B3LYP-D4/C-PCM gives the first transition state in the aqueous oxidation of the Si-Si bond of Si(OH)3-SiH2SiH3 (a cluster model of silicon) by peracetic acid (3 further explicit waters, etchant at 1 mol/L, multistep oxidation; at this point: Si-O forms and H transfer) a length of the Si–Si bond to the leaving group of 2.344 Å, a magnitude of the imaginary frequency ν‡ of 484 cm-1, a Si···O distance for the bond being formed of 2.145 Å and a ∠(incoming group···central atom–leaving group) of 85 deg. B3LYP-D4/C-PCM gives TS1 for OH⁻-induced cleavage of the Si-Si bond of the Si cluster model Si(OH)<sub>3</sub>-SiH(SiH<sub>3</sub>)<sub>2</sub> in water (3 further explicit waters, etchant at 1 mol/L, associative path; at this point: Si-O forms and H transfer) a length of the Si–Si bond to the leaving group of 2.338 Å, a magnitude of the imaginary frequency ν‡ of 182 cm-1, a Si···O distance for the bond being formed of 2.357 Å and a ∠(incoming group···central atom–leaving group) of 81 deg.